V$_{2}$Ti [P6$_{3}$/mmc, hexagonal]
functional: r2SCAN+D3(BJ)
DOS within ~0.4 eV of E$_{F}$: 1.816 states/eV per atom

awaruite (FeNi$_{3}$), Nb-for-Fe substitution, 1 out of 8
functional: vdW-DF-cx
DOS within ~0.4 eV of E$_{F}$: 0.876 states/eV per atom
degree of spin polarisation around E$_{F}$: -49.34 %
total magnetization of the cell: 33.24 Bohr magnetons
largest atomic spin magnetic moment: 2.976 Bohr magnetons

TiPt2Zn2 [C2/m]
functional: r²SCAN
cell volume per atom: 15 Å³ per atom

GaPd$_{2}$La(10$\bar{1}$0) [R$\bar{3}$m, rhombohedral], t$_{film}$ = 7.6 Å
functional: r²SCAN
mean nearest-neighbour distance: 2.646 Å
film thickness t from the outermost nuclear positions: 6.179 Å
shortest interatomic contact: 2.485 Å

Zn$_{2}$SrRb$_{2}$Se$_{3}$S [Cm, monoclinic]
functional: GGA-PBEsol
average electron effective mass: 0.23 mₑ

Zn$_{2}$MgTe$_{3}$ [Cmc2$_{1}$, orthorhombic], neutral Te vacancy defect (site 3 of 3), supercell size: 24 atoms
functional: HSE06
average outward breathing displacement of the defect's nearest neighbours: -0.232 Å
largest atomic shift in the host crystal: 0.953 Å

Al$_{2}$TiLa$_{3}$O$_{9}$ [Cmmm, orthorhombic], neutral Al vacancy defect, supercell size: 30 atoms
functional: HSE06
DOS within ~0.4 eV of E$_{F}$: 0.000 states/eV per atom
total magnetization of the cell: 1 Bohr magnetons
largest atomic spin magnetic moment: 0.645 Bohr magnetons

InBa$_{2}$O$_{3}$F(100) [P4/nmm, tetragonal], t$_{film}$ = 4.2 Å
functional: HSE06
IP: 5.4 eV

CuSr$_{2}$O$_{2}$Cl [R$\bar{3}$m, rhombohedral], N-for-O substitution, 1 out of 8
functional: N12
remark: doubtful: it includes the strain energy of another functional's geometry
substitution energy: 5.0 eV

SrMg5In6 [Cmmm]
functional: r²SCAN
unit-cell parameter a: 4.713 Å
cell length b: 14.11 Å
c: 8.803 Å
calculated density: 5.093 g/cm3
mean nearest-neighbour distance: 3.106 Å
shortest interatomic contact: 3.063 Å

Sc$_{4}$O [Pm$\bar{3}$m, cubic]
functional: r2SCAN+D3(BJ)-ATM
DOS within ~0.4 eV of E$_{F}$: 1.383 states/eV per atom

HfZrZn4 [F-43m], neutral Zr vacancy, 24-atom cell, from the pure elements
functional: mBEEF
remark: doubtful: it includes the strain energy of another functional's geometry
formation enthalpy: 1.7 eV

MnNi3Zn2 [P-3m1]
functional: HSE12
theoretical band gap E$_{g}$: 0.0 eV

Sn$_{4}$ZnPd$_{3}$La$_{2}$ [C222, orthorhombic], Al-for-Sn substitution (site 1 of 3), 1 out of 12
functional: PET-OMAD-S (machine-learned potential)
substitution energy: -0.2 eV

In$_{5}$Al$_{3}$Pt$_{6}$Si [R3, rhombohedral]
functional: GGA-PBEsol
polycrystalline longitudinal elastic wave velocity v$_{l}$: 4.170 km s⁻¹
v$_{t}$ (polycrystal): 1.974 km s⁻¹
Debye temperature Θ$_{D}$ from the average sound velocity: 251.8 K

Sn$_{2}$CuSb$_{3}$ [Cc, monoclinic], Pb-for-Sn substitution (site 2 of 2), 1 out of 12
functional: r2SCAN+SOC
DOS within ~0.4 eV of E$_{F}$: 0.142 states/eV per atom

NbPd8 [I4/mmm], (100) surface, 16.5 Å film
functional: SevenNet-l3i5 (machine-learned potential)
surface energy σ: 1.5 J/m^2

MoWTa, (100)-oriented film, thickness ~13 Å, Nb replacing the outermost Mo atoms
functional: GGA-PBEsol
theoretical band gap E$_{g}$: 0.0 eV

Bi$_{5}$TiLa$_{3}$ [P6$_{3}$/mcm, hexagonal], Ca-for-La substitution, 1 out of 12
functional: PET-MAD-S 1.6 (machine-learned potential)
substitution energy: 0.8 eV

Al$_{3}$NiPtRu [P4mm, tetragonal]
functional: GGA-PBEsol
theoretical band gap E$_{g}$: 0.0 eV

TaW [P4/nmm]
functional: MS0
cell volume per atom: 16 Å³ per atom

CuMoTi$_{6}$ [I4/mmm, tetragonal]
functional: GGA-PBEsol
DOS within ~0.4 eV of E$_{F}$: 1.241 states/eV per atom

SnNbY [P4/nmm, tetragonal]
functional: rev-vdW-DF2
remark: doubtful: it includes the strain energy of another functional's geometry
formation energy per atom: -0.4 eV/atom

Hg$_{2}$Cd$_{4}$Se$_{3}$Te$_{3}$ [P3m1, trigonal], Au-for-Hg substitution (next to 1 Se and 3 Te), 1 out of 6
functional: HSE06
remark: doubtful: it includes the strain energy of another functional's geometry
substitution energy: 0.8 eV

Ta$_{2}$Hf$_{2}$CN$_{3}$(11$\bar{2}$0) [P$\bar{3}$m1, trigonal], t$_{film}$ = 4.6 Å
functional: r²SCAN
mean nearest-neighbour distance: 2.062 Å
film thickness t from the outermost nuclear positions: 2.983 Å
shortest interatomic contact: 2.001 Å

ordered Mg$_{0.5}$Cd$_{0.5}$O [Pmmn, orthorhombic]
functional: LDA
theoretical maximum gap around the Fermi energy: 0.966 eV
theoretical HOMO-LUMO energy gap ΔE$_{HL}$: 0.966 eV

AuAg8In3 [P3m1], neutral In-on-Au antisite, 48-atom cell
functional: GGA-PBEsol
remark: doubtful
DOS within ~0.4 eV of E$_{F}$: 0.247 states/eV per atom

Mo$_{2}$TiWTe$_{8}$ [P$\bar{6}$m2, hexagonal], neutral W on the Mo site, supercell size: 48 atoms
functional: r2SCAN+rVV10
DOS within ~0.4 eV of E$_{F}$: 0.239 states/eV per atom

Ga$_{3}$ZnLa, (100)-oriented film, thickness ~9 Å, Tl replacing the outermost Ga atoms
functional: GGA-PBEsol
work function: 3.9 eV

Sn$_{3}$PbTe$_{4}$ [Cmmm, orthorhombic], Cu-for-Sn substitution (site 1 of 2), 1 out of 12
functional: mBEEF
theoretical HOMO-LUMO energy gap ΔE$_{HL}$: 0.000 eV

SrCa2Ir [Cmcm], (001) surface, 13.8 Å film
functional: GGA-PBEsol
surface energy σ: 0.5 J/m^2

Fr2ScInBr6 [Fm-3m], Zn substituting for In, 1 in 4
functional: GGA-PBEsol
remark: doubtful
substitution energy: 1.3 eV